With PBEsol, we obtain for CaBeSi2As4 (I-4) a bulk modulus B0 of 62 GPa.

Calculations on KRbH2F4 (I422) with PBEsol yield a bulk modulus B0 of 26 GPa.

Calculations on Mn3FeNi2Ge2 (Fmmm) with MACE-MPA-0 (machine-learned potential) yield a bulk modulus B0 of 129 GPa.

With PBEsol+D3, we obtain for MgGa2S4 (P-42m) a bulk modulus B0 of 51 GPa.

With PBEsol, we obtain for Hf4AlPb (I422) a bulk modulus B0 of 119 GPa.

Calculations on NaAlH4 (Cmcm) with PET-MAD-S 1.6+D3(BJ) (machine-learned potential) yield a bulk modulus B0 of 15 GPa.

With r2SCAN, we obtain for rock-salt MgS (Fm-3m) a bulk modulus B0 of 81 GPa. As measured, it has a bulk modulus of 78.9 GPa.

With PET-OMat-S (machine-learned potential), we obtain for ZrNb3C2N2 (P4/mmm) a bulk modulus B0 of 271 GPa.

With PBEsol, we obtain for Ta2Ag3Pd (Pm) a bulk modulus B0 of 184 GPa.

Calculations on KNaBa2Br6 (R3) with MACE-MPA-0+D3(BJ) (machine-learned potential) yield a bulk modulus B0 of 14 GPa.

With PET-MAD-S 1.6 (machine-learned potential), we obtain for Y5LaN6 (C2/m) a bulk modulus B0 of 143 GPa.

With PBEsol, we obtain for Y2SSe2 (Immm) a bulk modulus B0 of 47 GPa.

Calculations on TiTa2W5 (I4/mmm) with PET-OMat-S (machine-learned potential) yield a bulk modulus B0 of 237 GPa.

With PBEsol, we obtain for Hg6MgS2Se5 (R3m) a bulk modulus B0 of 53 GPa.

Calculations on Mn5Co (P-62m) with MACE-MPA-0 (machine-learned potential) yield a bulk modulus B0 of 182 GPa.

Calculations on LiTiPdGa (F-43m) with PBEsol yield a bulk modulus B0 of 130 GPa.